r²SCAN gives near-interfacial V_O defect with one N atom added, a-HfO₂ on a-InGaZn₄O₇ (a-HfO₂ side of interface 1, d = 0.2 Å) (remark: one site in one model; one charge is only metastable; includes a wider rearrangement of the stack; the same calculation in HSE06 missed its lab check) a (+2/+1) charge transition level above the a-InGaZn₄O₇ VBM of 1.49 eV, a (+1/0) charge transition level above the a-InGaZn₄O₇ VBM of 2.36 eV and a (+1/-1) charge transition level above the a-InGaZn₄O₇ VBM of 1.70 eV.